Formula & Symmetry & Functional & Computed bandgap [eV] \\
\hline
As2O6Ra & P-31m & HSE06 & 5.12 \\